Simulation summary

Compound & Space group & System & Method & Energy of formation [eV] \\
\hline
W$_2$Mo$_2$S$_7$Se & Pm & neutral Se$_{S}$ center (site 6 of 7), 24-atom cell, from the pure elements & PBE+D3(BJ) & 0.56 \\